Task: estimate the r2SCAN result for the SrSb₂(110) surface (space group P2₁/m, No. 11) (6.4-Å-thick slab).
Answer: conduction band minimum below the vacuum level 4.00 eV

Task: estimate the HSE06 result for the In₂Ga₂BAs₅(010) surface (space group Cm, No. 8) (4.0-Å-thick slab).
Answer: conduction band minimum below the vacuum level 3.55 eV

Q: What does HSE03 give for the (010) surface of SnGe2SeTe2 (space group Cm) (8.4 Å film)?
A: The conduction band minimum below the vacuum level is 4.10 eV.

Task: estimate the HSE06 result for the RbNbCl₆(11-20) surface (space group R-3m, No. 166) (14.4-Å-thick slab).
Answer: conduction band minimum below the vacuum level 5.04 eV

Q: What does r2SCAN give for selenium replacing oxygen (Se_O) (site 2 of 2) in a sheet of Co₂TeO₃Cl₂ (1 of 12 replaced) (remark: doubtful)?
A: The conduction band minimum below the vacuum level is 5.76 eV.

Task: estimate the mBEEF result for a sheet of Te2As2S (space group P-1) (1 layer).
Answer: conduction band minimum below the vacuum level 5.00 eV

Q: What does PBEsol+D3 give for the Zn₆Se₅Te(10-10) surface (space group P31m, No. 157) (6.0-Å-thick slab)?
A: The conduction band minimum below the vacuum level is 3.59 eV.

Q: What does optPBE-vdW give for the SrTlO₂Br(010) surface (space group P2₁/m, No. 11) (8.7-Å-thick slab)?
A: The conduction band minimum below the vacuum level is 3.67 eV.

Task: estimate the revTPSS result for the RbMgBi(100) surface (space group P4/nmm, No. 129) (12.4-Å-thick slab).
Answer: conduction band minimum below the vacuum level 2.83 eV

Q: What does LDA give for the (100) surface of Na2ZnSiSe4 (space group I-4) (16.6 Å film)?
A: The conduction band minimum below the vacuum level is 3.71 eV.

Q: What does r2SCAN give for the KNaZnSe₂(001) surface (space group C2/c, No. 15) (10.8-Å-thick slab)?
A: The conduction band minimum below the vacuum level is 2.28 eV.

Task: estimate the r2SCAN+D3(BJ)-ATM result for a neutral oxygen monovacancy (V_O) in a sheet of ZrP₂O₆F₂ (33-atom simulation cell) (remark: doubtful).
Answer: conduction band minimum below the vacuum level 3.61 eV